Compound  Symmetry  Functional  Theoretical band gap [eV]
Nb2Cu3Al  P63/mmc, hexagonal  PBEsol+DMFT  0.0
Li2AlGaSe4  P-42m  HSE06  2.5